Compound & Space group & Case & Theory & Remark & Strongest Raman line between 150 and 450 cm⁻¹ in HSE06 [cm⁻¹] & Scattering efficiency of the strongest Raman line between 150 and 450 cm⁻¹ in HSE06 [10⁻⁹ per cm and steradian] & Scattering efficiency of all the Raman lines between 150 and 450 cm⁻¹, longitudinal ones aside, in HSE06 [10⁻⁹ per cm and steradian] & Share of the strongest Raman line between 150 and 450 cm⁻¹ in the spectrum's area, in HSE06 [%] & Highest vibration at Γ, without the longitudinal shift, in HSE06 [cm⁻¹] \\
\hline
Tl4SiS4 & P21/c & window: 150 450 & HSE06 & - & 173 & 549.8 & 1420.8 & 12 & 521 \\
Tl3PrS3 & R-3 & window: 150 450 & HSE06+D3 & relaxed again to a volume 10% smaller than its try's & 153 & 1165.8 & 2823.7 & 20 & 292 \\
Li2GaAlS4 & I-4 & window: 150 450 & HSE06 & - & 284 & 260.1 & 445.2 & 54 & 440 \\